Ge3Hf3N8 [R3, rhombohedral] was studied in DFT (PBE), where its E_form equals -0.6 eV/atom.
ordered Al0.8Ga0.2P0.8Sb0.2 [Cm, monoclinic] (under biaxial strain of -4.5% in the (001) plane, other dimensions fixed) was studied in PET-OMAD-S (machine-learned potential), where its E_strained − E_unstrained equals 50.28 meV atom⁻¹ and its direction-averaged in-plane stress σip (positive for tension) equals -9.031 GPa.
ordered InP0.8As0.2 [Cm, monoclinic] was studied in DFT (PBEsol), where its me* equals 0.03 m₀.
Within DFT (PBEsol), Na3F2Cl [C2/c, monoclinic] is found to have an average high-frequency dielectric constant of 2.163 and a mean long-wavelength refractive index of 1.471.
Within DFT (PBEsol), CsCl [F-43m, cubic] is found to have an E − E_rocksalt of 100.4 meV atom⁻¹.
Within PET-OMat-S (machine-learned potential), NaAgClBr [R3m, rhombohedral] (remark: without LO-TO splitting) is found to have a highest Γ-point phonon frequency of 159 cm^-1.
Within GLLB-SC, ordered Mg0.5Cd0.5S0.5Se0.5 [P3m1, trigonal] (ε_[11-20] = +3.6%, uniaxial) is found to have a me* of 0.21 m₀.
Within BLYP, cubic K2SiF6 (ε_[001] = -1.6%, uniaxial) is found to have a me* of 0.55 m₀.
Within DFT (PBEsol), TiVSiGe [Pm, monoclinic] is found to have a min. optical phonon freq. at Γ (imag. as negative) of 70.87 cm^-1.
Cu3Se2 [Cmm2, orthorhombic] ((001) plane strained biaxially by -1.2%) was studied in vdW-DF-C09, where its electronic density of states near the Fermi level (within about 0.2 eV) equals 0.813 states/eV per atom and its direction-averaged in-plane stress σip (positive for tension) equals -0.705 GPa.
ReSTe [R3m, rhombohedral] was studied in DFT (LDA), where its theoretical band gap equals 0.0 eV.
Within MS2, NbW2Mo [Cmm2] is found to have an electronic density of states near the Fermi level (within about 0.2 eV) of 0.408 states/eV per atom and a Fermi velocity averaged over the Fermi surface of 7.356 10⁵ m/s.